First-principles data

At the scalar-relativistic PBE0 level, the vanadium–germanium neutral-atom pair in isolation (pair energy minus the sum of the isolated-atom energies, lowest state found) (remark: not checked against measurements) shows a pair interaction energy at an interatomic distance of 1.2 Å of 40.10 eV, a pair interaction energy at an interatomic distance of 1.3 Å of 25.40 eV, a pair interaction energy at an interatomic distance of 1.4 Å of 16.01 eV, a pair interaction energy at an interatomic distance of 1.5 Å of 9.608 eV, a pair interaction energy at an interatomic distance of 1.6 Å of 5.424 eV and a pair interaction energy at an interatomic distance of 1.8 Å of 0.953 eV.